First-principles data

* reaction of the SiO2 model cluster Si(OH)F2-OSi(OH)3 with two molecules of HF in water that breaks the Si–O bond, 3 additional explicit water molecules, 1 M preassociated etchant, associative pathway: PBE0-D3(BJ)/SMD//B3LYP-D4 (remark: this method missed its lab check) Gibbs free energy change for forming the third intermediate (adduct) from the isolated reactants at 25 °C 7.5 kJ/mol, free energy of the adduct INT4 relative to the isolated reactants at 25 °C -1.9 kJ/mol, ΔG(TS5, Si-O breaking) at 25 °C relative to separated reactants 13.1 kJ/mol, G(product complex) − G(separated reactants) at 25 °C -3.6 kJ/mol
* the aqueous cleavage of the V-O bond of VO(OH)2-OVO(OH)2 (a cluster model of V2O5) by H2O2 (keeping its O-O bond), 3 further explicit waters, etchant at 1 mol/L, a path on which the metal first binds the new group: ωB97M-V/SMD//B3LYP-D4 (remark: this method missed its lab check; includes the metal's uptake of water; the metal may hold too few waters; forms with a further bridge, which can be much lower, were left out) Gibbs energy ΔG at 25 °C of the third intermediate referenced to the separated reactants (uncleaved bond, new ligand other than water at the metal centre) -5.5 kJ/mol, G(TS4) − G(separated reactants) for V-O cleavage at 25 °C 32.7 kJ/mol, G(product complex) − G(separated reactants) at 25 °C 17.1 kJ/mol
* the aqueous cleavage of the Si-H bond of SiH(NH2)2-H (a cluster model of hydrogen-rich nitride or polysilazane) by F⁻, 3 further explicit waters, etchant at 1 mol/L, associative path: LC-ωPBE-D3(BJ)/SMD//B3LYP-D4 (remark: this method missed its lab check) Gibbs energy at 25 °C of the third reaction intermediate (bond broken, new group bonded to the center) minus that of the separated reactants 37.1 kJ/mol, relative Gibbs free energy of transition state 4 at 25 °C (Si–N bond cleavage and H transfer, separated reactants = 0) 45.2 kJ/mol, G(product complex) − G(separated reactants) at 25 °C -39.3 kJ/mol
* scission by HF(aq) with H3PO4(aq) of the Si–N bond in the Si(NHSiH3)(NH2)2-NHSiH3 cluster model of SiN_x, 3 additional explicit water molecules, 1 M preassociated etchant, associative pathway: ωB97M-V/SMD//B3LYP-D4 (remark: this method missed its lab check) Gibbs free energy change for forming the third intermediate (adduct) from the isolated reactants at 25 °C -88.4 kJ/mol, G(TS4) − G(separated reactants) for Si-N cleavage at 25 °C -68.3 kJ/mol, G(product complex) − G(separated reactants) at 25 °C -107.1 kJ/mol